Calculated properties

Compound & Case & Theory & Remark & Result \\
\hline
a-SiO2 (4.1 OH/nm²) & etch step (*O)2SiF2 + ClF3(g) → (*O)SiF3 + *OClF2 (ClF3 breaking the Si-O back bond; once the site has reacted with 1 HF), Si site with initial bond lengths Si-F 1.57, 1.58 Å and Si-O 1.60, 1.61 Å, breaking the 1.61 Å bond, 1.45 nm² cell & transition-state theory on r²SCAN+rVV10 & this method missed its lab check on barriers; a higher saddle may lie on the way; a lower path may exist; one patch of a glass that a learned potential made; one site of one small amorphous model; the surface is metastable, as it has a lower form & log base 10 of the number of barrier crossings per second per open site from the gas at 250 °C and 1 Torr 0.7; log base 10 of the number of barrier crossings per second per open site from the gas at 600 °C and 1 Torr 0.7; log10 of the elementary-step rate constant in s⁻¹ from the adsorbed state at T = 25 °C 1.0; log10 of the elementary-step rate constant in s⁻¹ from the adsorbed state at T = 250 °C 5.6; log10 of the elementary-step rate constant in s⁻¹ from the adsorbed state at T = 600 °C 8.0 \\
Si(111), with one OH on each top Si atom & reaction O-H* + AlMe3 → O-AlMe2* + CH4 (first ligand exchange), periodic cell with a 1.15 nm² cross section & transition-state theory on HSE06-D3(BJ)//r²SCAN+rVV10 with a CCSD(T) cluster correction & r2SCAN+rVV10 missed its lab check on barriers & decadic logarithm of the rate of passage over the barrier (s⁻¹ per empty site) starting from gas at 1 Torr and 300 °C 4.0; decadic logarithm of the rate of passage over the barrier (s⁻¹ per empty site) starting from gas at 1 Torr and 400 °C 3.3; log10 surface reaction rate constant (s⁻¹, from the adsorbed state, 100 °C) 5.7; log10 surface reaction rate constant (s⁻¹, from the adsorbed state, 200 °C) 7.2; log10 surface reaction rate constant (s⁻¹, from the adsorbed state, 300 °C) 8.2; log10 surface reaction rate constant (s⁻¹, from the adsorbed state, 400 °C) 8.9 \\
(111)-oriented germanium in which every top surface atom carries one H atom & etch step (*Ge)GeH2F + H2O(g) → *GeH + GeH2F(OH)(g) (H2O breaking the last Ge-Ge back bond), periodic slab with a lateral area of 1.25 nm² & transition-state theory on HSE06-D3(BJ)//r²SCAN+rVV10 with a ωB97M-V cluster correction & r2SCAN+rVV10 missed its lab check on barriers & log base 10 of the number of barrier crossings per second per open site from the gas at 25 °C and 1 Torr -21.3; log base 10 of the number of barrier crossings per second per open site from the gas at 250 °C and 1 Torr -11.2; log base 10 of the number of barrier crossings per second per open site from the gas at 600 °C and 1 Torr -5.8; log10 of the elementary-step rate constant in s⁻¹ from the adsorbed state at T = 25 °C -15.5; log10 of the elementary-step rate constant in s⁻¹ from the adsorbed state at T = 250 °C -3.6; log10 of the elementary-step rate constant in s⁻¹ from the adsorbed state at T = 600 °C 2.6 \\